DFT results

* Ga1 In2 P3 (space group Imm2, no. 44), thickness: 1500, lifetime: 10: a simulation of the tandem cell FF of the top cell 86 %